- HfTe₂, freestanding sheet: HSE06 calculated electronic band gap 0.34 eV
- MoSi2-type Au2Al (space group I4/mmm), (001) surface, 13.1 Å film: LDA D(E) averaged from about 0.2 eV below to about 0.2 eV above EF 0.265 states/eV per atom
- Al₁₂NbTa₂Ti (space group Pmmm), neutral Al antisite on the Ta site (AlTa), 32-atom cell, from the pure elements: AM05 (remark: doubtful: it includes the strain energy of another functional's geometry) E_f 2.14 eV
- MgAl2H8 (space group P-3m1), sheet, 3 layers: r2SCAN+D3(BJ) cleavage energy Ecl 0.40 J/m2
- FeMnTe₂ (112̄0) surface (space group P3̄m1), 6.2 Å film: PBE workfunction 4.49 eV
- ordered In₀.₅Ga₀.₅N (010) surface (space group R3̄m), 4.8 Å film: PBE average nearest-neighbor distance 2.156 angstrom, film thickness measured between the outermost atomic centers 3.432 angstrom, minimum interatomic distance 2.100 angstrom
- TiMoSi2 (space group Pmn21), (100) surface, 7.9 Å film: PBE surface energy 1.92 J/m2
- HfS₆Zr₂ (space group C2/m), freestanding sheet, 1 layer: HSE06@PBE calculated electronic band gap 2.08 eV
- CoNi₂Si₆ (100) surface (space group I4/mmm), 5.7 Å film: PW91 workfunction 4.87 eV
- BiNaSe₂ (001) surface (space group Fd3̄m), 9.1 Å film: PBE CBM depth below vacuum 3.56 eV
- PtS₂, freestanding sheet: r2SCAN valence band maximum below the vacuum level 6.64 eV
- CuAl, (110) film, about 10 Å thick: PBE cell parameter a 3.437 angstrom, cell length b 3.974 angstrom, average nearest-neighbor distance 2.601 angstrom, geometric thickness (center to center of the outermost atoms) 8.179 angstrom
- γ-CuTi (101) surface, 16.6 Å film: EAM (force field) surface energy 1.65 J/m2
- rutile O₂Sn (001) surface, 4.8 Å film: vdW-DF-cx surface energy 2.19 J/m2
- thortveitite-type Cd₂O₇V₂: CHGNet 0.3.0 (machine-learned potential) incompressibility 71 GPa
- O₂Tc (space group P2₁/c): PBEsol mean atomic volume 10.4 Å³/atom